Computed values

According to MACE-MPA-0 (machine-learned potential), Au3 Cu3 Pd2 [P2/m, monoclinic] (remark: without LO-TO splitting) has a top optical phonon of 213 cm⁻¹.

At the PET-OMat-S (machine-learned potential) level, In1 Lu1 Sr2 Te4 [P2/m, monoclinic] (remark: without LO-TO splitting) shows a top optical phonon of 143 cm⁻¹.

According to PBEsol, I5 K1 Zn2 [C2, monoclinic] (remark: without LO-TO splitting) has a top optical phonon of 205 cm⁻¹.

According to Stillinger-Weber (force field), Cd1 Hg1 S4 Zn2 [I-4, tetragonal] (remark: without LO-TO splitting) has a top optical phonon of 454 cm⁻¹.

According to PBEsol+D3(BJ), C4 F6 [R-3m, rhombohedral] (remark: without LO-TO splitting) has a top optical phonon of 2341 cm⁻¹.

At the PET-OMat-S (machine-learned potential) level, Fe5 Ga1 [P4/mmm, tetragonal] (remark: without LO-TO splitting) shows a top optical phonon of 277 cm⁻¹.

According to PET-OMat-S (machine-learned potential), a 2D sheet of Ge2 S1 Se1 (remark: doubtful: it relaxed to a cell whose proportions differ from the given one's by over 8%; without LO-TO splitting) has a top optical phonon of 299 cm⁻¹.

According to EAM (force field), Ag1 Au1 Ti2 [I4/mmm, tetragonal] (remark: without LO-TO splitting) has a top optical phonon of 235 cm⁻¹.

According to MACE-MPA-0 (machine-learned potential), Al7P5As2 [R3m] (remark: without LO-TO splitting) has a top optical phonon of 443 cm⁻¹.

According to MACE-MPA-0 (machine-learned potential), Co5 In1 S8 [C2/m, monoclinic] (remark: without LO-TO splitting) has a top optical phonon of 329 cm⁻¹.

According to PET-OMat-S (machine-learned potential), CaCoF6 [R-3m] (remark: without LO-TO splitting) has a top optical phonon of 596 cm⁻¹.

According to SevenNet-0 (machine-learned potential), CuGe4 [P3121] (remark: without LO-TO splitting) has a top optical phonon of 197 cm⁻¹.